{"compound": "CeAuSn intermetallic", "space_group": "P6_3mc", "method": "hybrid DFT (HSE06)", "theoretical bandgap energy [eV]": 0.00}
{"compound": "CaPt5Ge2 (calcium platinum germanide)", "space_group": "Immm", "method": "DFT (r2SCAN)", "theoretical bandgap energy [eV]": 0.00}